Calculated properties

[PBEsol on HSE06 geometries] disilicon dinitride oxide [Cmc21], silicon vacancy (V_Si), charge -1, spin 1/2, about C1 symmetry, nucleus: O with 2 Si at 1.62 to 1.63 Å, 2.64 Å from the atom with the most spin (remark: this charge is never the stable one): isotropic ¹⁷O hyperfine coupling a = -2.84 MHz, axial ¹⁷O hyperfine coupling b (A∥ = a + 2b) = -7.57 MHz, quadrupole coupling eQVzz/h of ¹⁷O = -4.83 MHz, net spin on the atom (in its Voronoi cell) = 0.043 electrons
[DD-PBE0 on HSE06 geometries] monoclinic HfO2 [P21/c], Al on Hf's site next to N on O's site, charge +3, spin 1/2, on the O site with 3 Hf at a mean 2.08 Å, about C1 symmetry, nucleus: O with 1 Al at 1.85 Å and 3 Hf at 2.19 to 2.26 Å, 2.61 Å from the atom with the most spin: isotropic ¹⁷O hyperfine coupling a = -2.20 MHz, axial ¹⁷O hyperfine coupling b (A∥ = a + 2b) = -2.24 MHz, quadrupole coupling eQVzz/h of ¹⁷O = 1.16 MHz, net spin on the atom (in its Voronoi cell) = 0.012 electrons